First-principles data

Formula & System & Functional & Remark & Result \\
\hline
hydroxylated wurtzite ZnO(0001), with 5.6 bridging OH per nm² & surface O atom (bonded to H and Zn, and to C of the adsorbate; donating an H bond to O; 0.7 Å above the adsorbate-free surface's top heavy atom) beside intact adsorbed C2H4, coverage 0.92 per nm² & r²SCAN+rVV10 & the slab has an unscreened polarization field; a bond of the surface opens & r(O-H) 1.04 Å; r(O-Zn) 2.03 Å; substrate–adsorbate bond distance d(O–C) 1.45 Å; r(H···O) as hydrogen-bond donor 1.51 Å \\
hydroxylated α-Al2O3(0001), with 15.3 bridging OH per nm² & surface O atom (bonded to H and 2 Al, and to Al of the adsorbate; 0.1 Å above the adsorbate-free surface's top heavy atom) beside the adsorbed product of the step O-AlMe(OiPr)* + H2O → O-Al(OH)(OiPr)* + CH4 (earlier: AlMe2(OiPr) monomer binds at O-H and loses Me as CH4), coverage 0.73 per nm² & r²SCAN+rVV10 & the product may have lower forms & r(O-H) 0.97 Å; smallest bond length d(O–Al) 1.87 Å; maximum bond distance r_max(O–Al) 2.17 Å; substrate–adsorbate bond distance d(O–Al) 1.91 Å \\
hydroxylated m-HfO2(001) slab with 7.6 bridge-bonded OH per nm² of surface & O atom (bonded to H and C, and to Hf of the surface; donating an H bond to O) of intact adsorbed iPrOH, coverage 0.95 per nm² & r²SCAN+rVV10 & - & r(O-H) 0.99 Å; r(O-C) 1.46 Å; O–Hf(surf) bond length 2.34 Å; r(H···O) as hydrogen-bond donor 1.92 Å; height h above the top non-H atom of the adsorbate-free slab 0.8 Å \\